Simulation summary

Calculations on an O atom (bonded to 3 In; 3.28 Å from the defect) at an O vacancy holding one H (charge +1; as H on metal; the missing O was bonded to 2 In and 1 Ga; nearest metals Ga at 1.9 Å, In at 2.1 Å, In at 2.5 Å, Ga at 3.5 Å and In at 3.5 Å) in InGaZnO4 quenched into the amorphous state at 270 K ps⁻¹ with LAK on r²SCAN geometries (remark: such values missed their lab check; a learned potential made the glass) yield a nuclear quadrupole coupling constant C_Q of ¹⁷O of 3.73 MHz.

Calculations on the gas-phase dissociative electron attachment e⁻ + TiCpCl2 → TiCl2 + Cp⁻ with PBE0-D3(BJ)//ωB97X-D3(BJ) (remark: not checked against measurements) yield a thermochemical threshold at 0 K of 2.27 eV.